Simulation summary

ordered Al0.125In0.125Ga0.75As in I-42m, #121 (-0.5% uniaxial strain parallel to [100]) was studied in LDA, where its computed direct band gap equals 0.515 eV.
Within LDA, ordered Ga1.5Al0.5O3 in R3, #146 (biaxial ε∥ = -1%, (0001) plane) is found to have a hole effective mass mh* harmonically averaged over directions of 1.343 m_e, a strain-induced change in total energy of 2.998 meV atom⁻¹ and an average of the two in-plane principal stresses (tension taken as positive) of -5.261 GPa.
Within LDA, ordered W0.5Mo0.5SeTe in P3m1, #156 (biaxial ε∥ = +1.5%, (0001) plane) is found to have a hole effective mass mh* harmonically averaged over directions of 0.920 m_e.
ordered LiTa0.5Nb0.5O3 in R3, #146 (-2% uniaxial strain parallel to [0001]) was studied in HSE06@PBE, where its computed direct band gap equals 5.556 eV.
Within PBE, YCo4C in P6/mmm, #191 is found to have an a of 5.001 Å and a cell parameter along the c axis of 6.675 Å.
Sc5CoSb3 in P63/mcm was studied in MACE-MPA-0 (machine-learned potential), where its K0 equals 68 GPa.
Within MACE-MPA-0 (machine-learned potential), GdAg3B in Pm-3m, #221 (remark: without LO-TO splitting) is found to have a highest optical phonon frequency at Γ of 426 cm⁻¹.
ordered Sn0.25Ge0.25Si0.5O2 in Cmm2, #35 was studied in PBEsol, where its a equals 6.139 Å, its cell length b equals 6.275 Å, its cell parameter along the c axis equals 5.773 Å, its theoretical density equals 5.607 g/cm3, its average distance from each atom to its closest neighbor equals 1.819 Å and its smallest first-neighbour distance of tin equals 2.017 Å.
Within r²SCAN+D3(BJ), ordered In0.5Ga0.5P0.5As0.5 in R3m, #160 is found to have an average volume per atom of 24.0 Å^3/atom.
Within SevenNet-l3i5 (machine-learned potential), Pt2Au in P-3m1, #164 is found to have a minimum optical phonon frequency ω_min at the Γ point (imaginary modes negative) of 43.54 cm⁻¹.
HfTi2VO8 in Pmmm, #47 was studied in CHGNet 0.3.0 (machine-learned potential), where its K0 equals 221 GPa.
Within PBE+D3(BJ), ZnAl2SiO6 in P-3m1, #164 (pressurized to 4.5 GPa) is found to have an a of 2.894 Å, a cell parameter along the c axis of 13.46 Å, a theoretical density of 4.139 g/cm3, an average distance from each atom to its closest neighbor of 1.802 Å, a smallest first-neighbour distance of silicon of 1.873 Å and a maximum first-shell Si–neighbour separation r_max of 1.873 Å.